Simulation summary

a-HfO2 (6.7 OH/nm²), surface Hf atom (bonded to 6 O, and to O of the adsorbate; 3.3 Å below the adsorbate-free surface's top heavy atom) beside intact adsorbed benzaldehyde, coverage 0.84 × 10¹⁴ cm⁻²
functional: r2SCAN on r2SCAN+rVV10 geometries
remark: one small patch, and a learned potential made the glass
initial-state Bader charge of Hf (no core hole): 2.64 e
final-state partial charge on Hf from Bader analysis, including the charge of the core hole: 2.79 e

the reaction CH3CH(CH2)OH* → CH3C(CH2)OH* + H* on Ru(0001)
functional: harmonic transition-state theory on rev-vdW-DF2
remark: this method missed its lab check on barriers
log₁₀ of the forward rate constant kf (s⁻¹) at 200 °C: 9.8
log₁₀ of the forward rate constant kf (s⁻¹) at 300 °C: 10.3
log₁₀ of the forward rate constant kf (s⁻¹) at 400 °C: 10.7
log10 of the reverse rate constant in s⁻¹ at 300 °C, per site at unit coverages: 5.6

otherwise clean Ge(001)-(2×1) with the first atom dimerised to one P atom, reaction H* + H* → H2(g) (recombinative desorption) at neighbouring atoms of two dimers in one row (Ge-H and Ge-H), 2.56 nm² simulation cell
functional: RPBE//r2SCAN+rVV10
remark: not checked against measurements
ΔE_rxn (separated products): 0.89 eV
reaction energy with products still adsorbed: 0.90 eV
energy of desorption of the gaseous product: -0.01 eV

amorphous In-Ga-Zn oxide (In:Ga:Zn = 1:2:1), O atom (neighbours Ga at 1.91 Å (which has 4 O), Zn at 1.97 Å (5 O), Zn at 2.05 Å (4 O), Zn at 2.10 Å (4 O)), defect-free, quenched sample 2
functional: HSE06 ΔSCF on r2SCAN geometries
remark: not checked against measurements; a learned potential made the glass
O 1s BE shift vs. mean O BE of the defect-free film: 0.27 eV

molybdenum disilicide (I4/mmm), C11b phase, sheared on the (110) plane in the [1-11] direction at a fixed hydrostatic pressure of −2 GPa, remaining stresses relaxed, stress and strain measured from the hydrostatically loaded crystal
functional: PBEsol
remark: not checked against measurements
τ_ideal (true shear stress, first peak): 28.8 GPa
engineering shear strain γ at the ideal shear strength: 24.5 %

low-density amorphous InGaZnO4 (5.53 g/cm³), O atom (bonded to 2 In and 1 Zn; 3.07 Å from the defect) at an O vacancy (charge 0; the missing O was bonded to 3 In and 1 Ga; nearest metals In at 1.7 Å, Ga at 1.8 Å, In at 2.4 Å, In at 2.6 Å and Zn at 3.3 Å)
functional: HSE06 on r2SCAN geometries
remark: such values missed their lab check; a learned potential made the glass
¹⁷O C_Q: 4.71 MHz

perovskite polymorph of LaScO3, (110)-oriented film under 0% biaxial strain, space group P-1
functional: DD-PBE0 on r2SCAN+rVV10 geometries
remark: not checked against measurements
calculated E_gap: 6.03 eV

HCO(ads) on Rh(211)
functional: optB88-vdW//rev-vdW-DF2
remark: the same calculation in rev-vdW-DF2 missed its lab check
reaction energy to form it from the gases CH4, H2O and H2: 1.05 eV

amorphous SiO2 with 4.1 OH per nm², reaction O-H* + HfCp2Cl2 → O-Hf(C5H5)2Cl* + HCl (HfCp2Cl2 = dichlorobis(cyclopentadienyl)hafnium) at a full inhibitor layer of bis(dimethylamino)dimethylsilane (bound by SiMe2(NMe2)2 + H* → SiC4H12N* + C2H7N; 2.1 per nm²), 1.45 nm² cell, gas at 10 Pa
functional: transition-state theory on r2SCAN+rVV10
remark: not checked against measurements; an unconfirmed saddle; one patch of a glass that a learned potential made; the slab has a lower form; with estimated vibrations
log10 of net reaction events per site per second at 150 °C, disregarding competing reactions: -13.1
log10 of net reaction events per site per second at 250 °C, disregarding competing reactions: -11.2
log10 of net reaction events per site per second at 350 °C, disregarding competing reactions: -9.9

L10 CuAu, r2SCAN-relaxed structure
functional: HSE06
remark: the lattice has imaginary phonons at 295 K in one or more functionals
Fermi velocity averaged over the Fermi surface: 14.7 ×10⁵ m/s

amorphous Si3N4 with 4.3 NH2 and 4.3 NH per nm², (2,4-dimethylpentadienyl)(ethylcyclopentadienyl)ruthenium adsorbed on a full inhibitor layer of acetic acid (bound by AcOH + NH2* → C2H3O2* + NH3; 4.3 per nm²), 1.16 nm² cell
functional: HSE06-D3(BJ)//r2SCAN+rVV10
remark: not checked against measurements; one patch of a glass that a learned potential made; the slab has a lower form
E_ads of the molecule (negative = bound): -1.00 eV

MgRh6As4 (P-6m2), r2SCAN-relaxed structure
functional: PBEsol + Boltzmann transport with a constant mean free path
remark: not checked against measurements
transverse ordinary magnetoresistance Δρ/ρ0 (three-axis mean, B × mean free path = 100 T·nm): 2.6 %
transverse ordinary magnetoresistance Δρ/ρ0 (three-axis mean, B × mean free path = 1000 T·nm): 70 %
orbital Δρ∥/ρ0 averaged over three axes at Bℓ = 100 T·nm: 1.6 %
orbital Δρ∥/ρ0 averaged over three axes at Bℓ = 1000 T·nm: 23 %

MoHCp(CO)3 adsorbed on Mo(110)
functional: optB88-vdW//rev-vdW-DF2
remark: the same calculation in rev-vdW-DF2 missed its lab check on binding energies; some starts fell apart, so it may be short-lived
harmonic-oscillator adsorption free energy at 10 Pa, 200 °C: -3.67 eV
harmonic-oscillator adsorption free energy at 10 Pa, 300 °C: -3.33 eV
harmonic-oscillator adsorption free energy at 10 Pa, 400 °C: -2.99 eV

cyclic C(CH2CH3)CH2CH2CH2CH2 adsorbed on Si-terminated NiSi2(111)
functional: rev-vdW-DF2
shortest adsorbate-to-substrate C–Si bond distance: 1.96 Å
longest carbon-carbon bond length in the adsorbate: 1.56 Å

Al3Ir (P6_3/mmc), site-exchange disorder, LRO parameter 0.75, ordered = 1, random = 0
functional: PBEsol
remark: the perfect host distorts too; the lattice partly rebuilt itself on relaxing
root mean square deviation (RMSD) of atomic positions from the lattice sites: 0.43 Å
largest principal strain against the perfect crystal at equal volume (in any cell, uncertain by up to 2 points): 3.0 %

initially bare Si0.5Ge0.5(100), with buckled dimers (p(2×2)), after adsorbing 4.9 F per nm², in-plane supercell area: 1.23 nm2
functional: RPBE//r2SCAN+rVV10
remark: a rebuilt layer, which a real surface needn't reach; one random arrangement of the alloy; r2SCAN+rVV10 missed its lab check on level shifts
vacuum potential energy step change from the unmodified surface, relative to the deep-slab potential: 0.74 eV